orthorhombic Co1 Hf2 Ni2 Si4 (Imm2) by DFT-PBEsol => DOS within ~0.2 eV of E_F 0.676 states/eV per atom